Computed values

Q: What does RPBE//rev-vdW-DF2 give for the reaction Al(CH3CH(CH2)CH3)2(iPr-amd)* → Al(CH3CH(CH2)CH3)(iPr-amd)* + CH3CH(CH2)CH3* on Al/Ni-terminated NiAl(110) (iPr-amd: N,N'-diisopropylacetamidinate) (remark: the reactant is unbound in this method, so this means little)?
A: The energy barrier for the surface reaction from the adsorbed initial state is 1.41 eV.

Q: What does RPBE//rev-vdW-DF2 give for the loss of one H atom from adsorbed CH₂CCHCCH to the Al/Rh-terminated RhAl(110) surface, leaving CH₂CCHCC* and H*?
A: The energy barrier for the surface reaction from the adsorbed initial state is 1.21 eV and the transition-state energy referenced to the vapor-phase reactant is -0.67 eV.

Q: What does rev-vdW-DF2 give for CH₃CH₂CH₃_ads → CH₃CHCH₃_ads + H_ads on silicon-terminated TiSi₂(111) with the C54 structure (remark: this method missed its lab check)?
A: The energy barrier for the surface reaction from the adsorbed initial state is 1.44 eV and the transition-state energy referenced to the vapor-phase reactant is 1.15 eV.

Task: estimate the r2SCAN+rVV10//rev-vdW-DF2 result for side-chain bond scission in cyclo[C(C(CH₂)₂)CCHC(CH₃)CHCH]* to form cyclo[C(C(CH)(CH₂))CCHC(CH₃)CHCH]* and H* on Ru(101̄5) (remark: the same calculation in rev-vdW-DF2 missed its lab check).
Answer: energy barrier for the surface reaction from the adsorbed initial state 0.50 eV